Task: estimate the r2SCAN+rVV10 result for one Fe atom on free-standing graphene with a divacancy (remark: this method missed its lab check; may not be converged).
Answer: energy relative to the free atom (at the transition state for passing through) -6.03 eV, energy relative to bulk Fe (at the transition state for passing through) -1.15 eV and energy relative to an adatom on the pristine sheet (at the transition state for passing through) -5.37 eV

Q: What does RPBE on r2SCAN+rVV10 geometries give for one vanadium atom on an unsupported 1T-SnS2 monolayer with two sulfur vacancies, one on each side, at the closest possible distance (remark: the same calculation in r2SCAN+rVV10 missed its lab check; may not be converged)?
A: The energy relative to the free atom (at the transition state for passing through) is -3.50 eV and the energy relative to an adatom on the pristine sheet (at the transition state for passing through) is 0.83 eV.

Task: estimate the rev-vdW-DF2 on r2SCAN+rVV10 geometries result for one Ir atom on free-standing graphene with a six-atom hole (one ring) whose 6 rim atoms each carry one H (remark: the same calculation in r2SCAN+rVV10 missed its lab check).
Answer: energy relative to the free atom (at the transition state for passing through) -2.00 eV and energy relative to an adatom on the pristine sheet (at the transition state for passing through) -0.50 eV

Task: estimate the rev-vdW-DF2 on r2SCAN+rVV10 geometries result for single Mo atom on freestanding pristine monolayer GaS (remark: the same calculation in r2SCAN+rVV10 missed its lab check; the top is a crossing of two electronic states; the highest hop lies on one face, not in the crossing).
Answer: energy relative to the free atom (at the transition state for passing through) -0.63 eV

Task: estimate the RPBE on r2SCAN+rVV10 geometries result for one W atom on free-standing pristine monolayer 1H-MoS2, at 2% biaxial tension (remark: the same calculation in r2SCAN+rVV10 missed its lab check).
Answer: energy relative to the free atom (at the transition state for passing through) -1.53 eV

Q: What does RPBE on r2SCAN+rVV10 geometries give for one Ta atom on free-standing monolayer h-BN with a six-atom hole (one ring) whose 6 rim atoms each carry one H (remark: the same calculation in r2SCAN+rVV10 missed its lab check)?
A: The energy relative to the free atom (at the transition state for passing through) is -0.55 eV and the energy relative to an adatom on the pristine sheet (at the transition state for passing through) is -0.45 eV.

Task: estimate the RPBE on r2SCAN+rVV10 geometries result for Mg single atom + V_S(top) in free-standing GaS monolayer (remark: the same calculation in r2SCAN+rVV10 missed its lab check).
Answer: energy relative to the free atom (at the transition state for passing through) 1.19 eV and energy relative to an adatom on the pristine sheet (at the transition state for passing through) 1.14 eV

Q: What does RPBE on r2SCAN+rVV10 geometries give for single Nb atom on freestanding pristine monolayer GaSe (remark: the same calculation in r2SCAN+rVV10 missed its lab check; the top is a crossing of two electronic states; the highest hop lies on one face, not in the crossing)?
A: The energy relative to the free atom (at the transition state for passing through) is -1.00 eV.

Q: What does HSE06+rVV10 on r2SCAN+rVV10 geometries give for one Re atom on free-standing pristine monolayer 1H-MoS2 (remark: the same calculation in r2SCAN+rVV10 missed its lab check; the top is a crossing of two electronic states; a second code binds it more weakly)?
A: The energy relative to the free atom (at the transition state for passing through) is -0.38 eV.

Q: What does RPBE on r2SCAN+rVV10 geometries give for one Pt atom on free-standing monolayer 1H-MoS2 with O in place of both S atoms of one column (remark: the same calculation in r2SCAN+rVV10 missed its lab check)?
A: The energy relative to the free atom (at the transition state for passing through) is 2.43 eV and the energy relative to an adatom on the pristine sheet (at the transition state for passing through) is 4.57 eV.

Task: estimate the HSE06+rVV10 on r2SCAN+rVV10 geometries result for one Cu atom on free-standing monolayer 1H-MoTe2 with one Te vacancy in the upper face (remark: the same calculation in r2SCAN+rVV10 missed its lab check; the highest hop lies on one face, not in the crossing).
Answer: energy relative to the free atom (at the transition state for passing through) -1.67 eV and energy relative to an adatom on the pristine sheet (at the transition state for passing through) -0.17 eV